DFT results

[GGA-PBEsol] CoV (Pm-3m), (110)-oriented surface, t_film = 8.1 Å: net magnetic moment = 0.51 μB/atom
[HSE] PtNi₂, (001) thin film, thickness ~11 Å, Fe replacing the outermost Ni atoms (remark: doubtful: the cells may be in different spin or electronic states, so their differences needn't come from the stated change): net magnetic moment = 1.15 μB/atom
[HSE] RhAg₂F₈ (C2/m), (100)-oriented surface, t_film = 9.6 Å: net magnetic moment = 0.27 μB/atom
[r2SCAN+rVV10] FeTi₂Si₂ (P4/mbm), (100)-oriented surface, t_film = 9.0 Å (remark: doubtful): net magnetic moment = 0.28 μB/atom
[GGA-PBEsol] ZrWCoSi2 (I-4m2), (100) surface, 3.7 Å film: net magnetic moment = 0.00 μB/atom
[SOGGA] CoNiCu₃ (R3m): net magnetic moment = 0.31 μB/atom
[SCAN+rVV10] CsTbS₂ (R-3m): net magnetic moment = 1.50 μB/atom
[HSE] MnFe₂Ge, (110) thin film, ≈8-Å-thick layer: net magnetic moment = 2.25 μB/atom
[r²SCAN] Mn3Pt (Pm-3m), (111) surface, 6.2 Å film (remark: doubtful): net magnetic moment = 2.89 μB/atom
[optPBE-vdW] TiCr₂, (10-10) thin film, thickness ~8 Å, Fe replacing the outermost Cr atoms: net magnetic moment = 0.06 μB/atom
[HSE] NbMnIrAl (F-43m), (110)-oriented surface, t_film = 4.3 Å: net magnetic moment = 0.62 μB/atom
[GGA-PBEsol] TmFe₂Si₂ (I4/mmm), (100)-oriented surface, t_film = 3.9 Å: net magnetic moment = 0.89 μB/atom
[HSEsol] CaFeO2 (P4/mmm): net magnetic moment = 1.00 μB/atom
[LDA+SOC] PdFeOTe (P4/nmm), (100)-oriented surface, t_film = 5.8 Å: net magnetic moment = 0.77 μB/atom
[GGA-PBEsol] CoPdNi2 (R3m), (11-20) surface, 3.8 Å film: net magnetic moment = 0.92 μB/atom
[r2SCAN+SOC] Tb₂BiO₂ (I4/mmm): net magnetic moment = 2.37 μB/atom
[HSE] IrRh₃, (111) thin film, thickness ~11 Å, Co replacing the outermost Ir atoms: net magnetic moment = 0.45 μB/atom
[HSEsol] rock salt plutonium monotelluride: net magnetic moment = 2.96 μB/atom
[optPBE-vdW] Mn₃Rh, (111) thin film, thickness ~8 Å, Fe replacing the outermost Mn atoms (remark: doubtful): net magnetic moment = 0.23 μB/atom
[mBEEF] TaCo₂In (Fm-3m): net magnetic moment = 0.50 μB/atom
[r²SCAN] CoPt₄Ni₄ (I4/mmm), (100)-oriented surface, t_film = 4.0 Å: net magnetic moment = 1.00 μB/atom
[HISS] β1-potassium hexafluorouranate(IV), (10-10)-oriented surface, t_film = 11.3 Å: net magnetic moment = 0.22 μB/atom
[r2SCAN+rVV10] CoPt₂Ni (I4/mmm), (100)-oriented surface, t_film = 5.7 Å: net magnetic moment = 1.02 μB/atom
[r²SCAN] V₂Pd₅ (C2/c), (110)-oriented surface, t_film = 8.7 Å: net magnetic moment = 0.54 μB/atom
[HSE] TmCo₂B₂C (I4/mmm): net magnetic moment = 0.55 μB/atom; vs experiment: TmCo2B2C (phase not stated): saturation moment per atom = 0.75 μB (0.65 K, at 15 T)
[r²SCAN] HCoOCl (P6₃mc), (11-20)-oriented surface, t_film = 4.9 Å: net magnetic moment = 0.75 μB/atom
[GGA-PBEsol] ZrMnGe (I4/mmm), (001) surface, 13.5 Å film: net magnetic moment = 0.39 μB/atom
[r²SCAN] UPd₂Ge₂ (I4/mmm), (100)-oriented surface, t_film = 4.1 Å (remark: not the ground state): net magnetic moment = 0.62 μB/atom
[HSE] FeCo₅Ni₂ (I4/mmm), (100)-oriented surface, t_film = 6.9 Å: net magnetic moment = 1.82 μB/atom
[BEEF-vdW] Re₂Pd₅Cu (I4/mmm) (remark: doubtful): net magnetic moment = 0.55 μB/atom
[r²SCAN] Mn₂Fe₂Pt₄Ni₅ (Cm): net magnetic moment = 1.47 μB/atom
[HISS] MnFeB₈ (P2/m): net magnetic moment = 0.07 μB/atom